- YAl6 (space group P4/nbm, No. 125), Sr substituting for Y (Sr(Y)), 1 out of 4: HSE density of states within about 0.4 eV of the Fermi level 0.232 states/eV per atom
- MgAu4Zn2Al (space group R-3m), Ge substituting for Al, 1 in 4: r²SCAN substitution energy 1.5 eV
- Pd3Zn2Al2 (space group R-3m), (0001) surface, 13.6 Å film: GGA-PBEsol work function 4.3 eV
- strontium tungsten oxide (space group C2/c, No. 15), Ga substituting for W (Ga(W)), 1 out of 4: r²SCAN (remark: doubtful) substitution energy 9.2 eV
- ordered In0.875Ga0.125P0.75As0.25 (space group P3m1, No. 156): r²SCAN lattice constant a 4.162 Å, lattice constant c 27.43 Å
- CaCu9Cd2, (100) film, about 8 Å thick, with Ag for the outermost Cd: HSE work function 4.3 eV
- Ga5Al2N5P2 (space group Cm): PET-MAD-S 1.6 (machine-learned potential) bulk modulus 148 GPa
- CaInClBr2(1 1 0) surface (space group Cmcm, No. 63), 12.2 Å slab: HSE ionization energy 6.4 eV
- ferric niobate (space group C2/m, No. 12), F substituting for O (F(O)) (site 2 of 4), 1 out of 24: r²SCAN+rVV10 (remark: not the ground state) net spin moment of the cell 29 μB, largest spin moment on one atom 4.006 μB
- laitakarite (Bi4Se2S), neutral B interstitial defect (B(i)), 28-site supercell, all Δμ = 0 relative to the elemental phases: vdW-DF2 (remark: doubtful: it includes the strain energy of another functional's geometry) defect formation energy 3.0 eV
- Y2VPO8 (space group I-4m2, No. 119), N substituting for P (N(P)), 1 out of 4: r²SCAN lattice constant a 7.029 Å, lattice constant c 6.104 Å, mean distance from the doped site to its 4 nearest neighbours 1.388 Å, change in volume per atom -0.815 %
- ScW (space group P4/nmm), (110) surface, 9.1 Å film: r²SCAN surface energy 1.8 J/m2